First-principles data

double perovskite Sr<sub>2</sub>CrSbO<sub>6</sub> (C2/m, #12), (111) slab | r2SCAN+U | specific surface energy: 1.49 J/m2
arsenic trichloride (P2<sub>1</sub>2<sub>1</sub>2<sub>1</sub>, #19), (102) slab | r2SCAN+rVV10 | specific surface energy: 0.13 J/m2
magnesium orthotellurate (R-3, #148), (14-50) slab | DFT-r2SCAN | specific surface energy: 1.49 J/m2
chalcopyrite cadmium germanium phosphide, (110) slab | r2SCAN+rVV10 | specific surface energy: 0.85 J/m2
HfWN2 (P4/mmm), (210) surface | DFT-r2SCAN (remark: perhaps lowered by a distortion) | specific surface energy: 1.12 J/m2
Mn<sub>5</sub>Ge (P-1, #2), (-111) slab | DFT-r2SCAN | specific surface energy: 1.27 J/m2
Sr2NiNbO6 (Fm-3m), (110) surface | DFT-r2SCAN | specific surface energy: 1.36 J/m2
LuBi(BO<sub>3</sub>)<sub>2</sub> (R-3, #148), (0001) slab | DFT-r2SCAN | specific surface energy: 0.74 J/m2
Ho<sub>2</sub>Th (Immm, #71), (101) slab | DFT-r2SCAN | specific surface energy: 1.04 J/m2
ThCu<sub>2</sub>Sn (P6<sub>3</sub>/mmc, #194), (10-13) slab | DFT-r2SCAN | specific surface energy: 1.43 J/m2
Sc<sub>2</sub>SiSe (Cmcm, #63), (010) slab | r2SCAN+rVV10 | specific surface energy: 0.49 J/m2
LaBi<sub>3</sub>S<sub>6</sub> (P2<sub>1</sub>/m, #11), (001) slab | r2SCAN+rVV10 | specific surface energy: 0.45 J/m2
Zr5Bi (R32), (0001) surface | DFT-r2SCAN | specific surface energy: 1.40 J/m2
tricalcium magnesium disilicate (P2<sub>1</sub>/c, #14), (001) slab | DFT-r2SCAN | specific surface energy: 1.21 J/m2
LiAuSe<sub>2</sub> (C2/m, #12), (001) slab | r2SCAN+rVV10 | specific surface energy: 0.40 J/m2
Sc<sub>2</sub>Ti<sub>2</sub>O<sub>7</sub> (C2/m, #12), (111) slab | DFT-r2SCAN | specific surface energy: 1.03 J/m2
cubic sodium thiophosphate, (100) slab | r2SCAN+rVV10 | specific surface energy: 0.43 J/m2
Na2Mn3O7 (P-1), (1-10) surface | r2SCAN+U | specific surface energy: 0.62 J/m2
ZrAsTe (Immm, #71), (010) slab | DFT-r2SCAN | specific surface energy: 0.38 J/m2
ZrCoSi (Pnma, #62), (201) slab | DFT-r2SCAN | specific surface energy: 2.21 J/m2
Zn2Sn2AsP3 (C2), (010) surface | DFT-r2SCAN | specific surface energy: 0.87 J/m2
Heusler Co<sub>2</sub>ZrSn (Fm-3m, #225), (331) slab | DFT-r2SCAN | specific surface energy: 2.16 J/m2
Ba<sub>4</sub>Ta<sub>2</sub>O<sub>9</sub> (P6<sub>3</sub>/m, #176), (10-14) slab | DFT-r2SCAN | specific surface energy: 0.74 J/m2
AlSiCN (Pca2<sub>1</sub>, #29), (010) slab | DFT-r2SCAN | specific surface energy: 2.31 J/m2